First-principles data

At the r²SCAN+U level, Cs2 O6 Pu1 Rb3 in C2/m, No. 12 shows a mean Bader atomic volume of cesium of 33.8 Å3, a mean Bader atomic volume of rubidium of 27.5 Å3, a mean Bader atomic volume of plutonium of 13.3 Å3 and a mean Bader atomic volume of oxygen of 16.8 Å3. At the r²SCAN+U level, Cs2 F5 O1 Rb1 V1 in I4mm, No. 107 shows a mean Bader atomic volume of cesium of 34.9 Å3, a mean Bader atomic volume of rubidium of 23.4 Å3, a mean Bader atomic volume of vanadium of 6.9 Å3, a mean Bader atomic volume of oxygen of 16.7 Å3 and a mean Bader atomic volume of fluorine of 15.4 Å3. At the r2SCAN level, Mg4PdIn in I4/mcm shows a mean Bader atomic volume of magnesium of 10.5 Å3, a mean Bader atomic volume of palladium of 43.0 Å3 and a mean Bader atomic volume of indium of 43.0 Å3. At the r2SCAN level, Ni2 Ti5 Zn1 Zr2 in P4/mbm, No. 127 shows a mean Bader atomic volume of zirconium of 19.1 Å3, a mean Bader atomic volume of titanium of 13.4 Å3, a mean Bader atomic volume of nickel of 20.7 Å3 and a mean Bader atomic volume of zinc of 22.2 Å3. According to r²SCAN+rVV10, TcBr3 in P63/mcm has a mean Bader atomic volume of technetium of 14.4 Å3 and a mean Bader atomic volume of bromine of 32.1 Å3. At the r2SCAN level, Al7 Ga6 Y4 in Im-3m, No. 229 shows a mean Bader atomic volume of yttrium of 16.0 Å3, a mean Bader atomic volume of gallium of 24.9 Å3 and a mean Bader atomic volume of aluminum of 15.6 Å3. At the r²SCAN+rVV10 level, Ca2 Pa1 Rb3 Te6 in C2/m, No. 12 shows a mean Bader atomic volume of rubidium of 30.0 Å3, a mean Bader atomic volume of calcium of 15.1 Å3, a mean Bader atomic volume of protactinium of 22.3 Å3 and a mean Bader atomic volume of tellurium of 51.8 Å3. According to r2SCAN, PdAuSn4 in P21/c has a mean Bader atomic volume of palladium of 21.8 Å3, a mean Bader atomic volume of gold of 25.4 Å3 and a mean Bader atomic volume of tin of 23.7 Å3.